Computed values

Be₂Pb₂P₃Sb (space group C2) (on the lattice of Be2Sn2P3Sb) was studied in r²SCAN, where its mean nearest-neighbor separation equals 2.295 Å and its average Pb-site bond length (4 nearest neighbors) equals 2.665 Å.
CaSnSSe (space group Pmm2) (on the lattice of SrSnSSe) was studied in GGA-PBEsol, where its mean nearest-neighbor separation equals 2.868 Å and its average Ca-site bond length (6 nearest neighbors) equals 3.014 Å.
Mg₂Ge₂PBi₃ (space group C2) (+2.25% shear strain between [001] and [010]) was studied in r²SCAN, where its mean nearest-neighbor separation equals 2.550 Å, its minimum first-shell distance around Ge equals 2.362 Å and its maximum first-shell Ge–neighbour separation r_max equals 2.368 Å.
MoTi₂Al (space group Fm3̄m) (on the lattice of MoMn2Al) was studied in r²SCAN, where its mean nearest-neighbor separation equals 2.659 Å and its average Ti-site bond length (8 nearest neighbors) equals 2.659 Å.